First-principles data

According to PBEsol (partly with r2SCAN force constants) + T-matrix and Boltzmann transport, Na_C in 4H-silicon carbide (4H polytype, hexagonal C site, charge state +3, Na relaxed off-center, resembling a vacancy-interstitial pair, free-carrier scattering neglected, directionally averaged) (remark: the same calculation in r2SCAN missed its lab check on dopants that give free carriers; the defect's scattering is probably a little low; from a small supercell, whose images affect the defect strongly; rough, as a distortion around the defect is nearly unstable) has a k_L (300 K, defect conc. 1e17 cm⁻³) of 421 W/(m·K), a lattice thermal conductivity at 300 K for a defect concentration of 1 × 10¹⁸ cm⁻³ of 395 W/(m·K), a lattice heat conductivity for 1 × 10¹⁹ defects per cubic centimeter at 300 K of 292 W/(m·K) and a lattice thermal conductivity (LTC) with 1 × 10^20 defects/cm^3 at T = 300 K of 126 W/(m·K).